{"compound": "HfZr", "space_group": "Cm", "system": "on the lattice of HfTi", "method": "DFT-PBEsol", "DOS near E_F (about ±0.2 eV) [states/eV per atom]": 0.861}